DFT results

* one helium atom on suspended monolayer 1H-MoTe2 with a single top-side tellurium vacancy: HSE06-D3(BJ) on r2SCAN+rVV10 geometries (remark: r2SCAN+rVV10 missed its lab check on the few such cases measured; partly strain, at r2SCAN+rVV10's lattice constant) energy of the penetration transition state with respect to the free gas 3.59 eV, energy barrier for transmission through the membrane from the physisorbed state on the upper side 3.62 eV
* one CO2 molecule on suspended monolayer 1H-MoS2 with a single-ring hole, three Mo and three S columns in top view removed: HSE06-D3(BJ) on r2SCAN+rVV10 geometries (remark: r2SCAN+rVV10 missed its lab check on the few such cases measured; the empty sheet may be in a higher spin state; one such state, which may not be the lowest) ΔE_chem vs free gas -3.35 eV
* one Ne atom on free-standing graphene with a divacancy whose 4 rim atoms are replaced by N: HSE06-D3(BJ) on r2SCAN+rVV10 geometries (remark: r2SCAN+rVV10 missed its lab check on the few such cases measured; partly strain, at r2SCAN+rVV10's lattice constant) energy of the penetration transition state with respect to the free gas 3.35 eV, activation barrier Ea for the physisorbed species to penetrate the sheet 3.38 eV